Calculated properties

r2SCAN-D4/SMD//B3LYP-D4 gives the aqueous cleavage of the Si-O bond of Si(SiH3)3-OH (a cluster model of silicon) by F⁻ (3 further explicit waters, etchant at 1 mol/L, associative path) (remark: this method missed its lab check) a maximum Gibbs energy rise from the reactants or any minimum to a later transition state at 25 °C of 72.3 kJ/mol and a log10 of the per-bond transition state theory rate in s⁻¹ at 25 °C in 1 M etchant of 0.1.